Calculated properties

Within sX-LDA, the (100) surface of AgCuAl2S4 [I-42m] (13.3 Å film) is found to have an electron affinity of 5.3 eV.

Ag2Al [Cm] was studied in r2SCAN+SOC, where its density of states within about 0.4 eV of the Fermi level equals 0.261 states/eV per atom.